scheelite-type BaMoO4 (space group I41/a)
functional: PBE0
formation energy: -2.6 eV/atom
measured: formation enthalpy -373.8 kcal/mol, or -2.702 eV/atom (298 K)

CaMnC (space group P4/nmm), double counting: fixed, kelvin: 600
functional: r2SCAN+DMFT at 600 K with a fixed double counting
magnetic ions' share of the states at the poorer edge of the gap by DMFT, taken as 0 if there is no gap or a wide band sets it: 0.00 %

Cd₂SeS (space group P4̄m2)
functional: HSE06+D3
theoretical band gap: 1.8 eV

Rb₂LiRuH₆ (space group P3̄m1)
functional: r²SCAN
formation energy: -0.3 eV/atom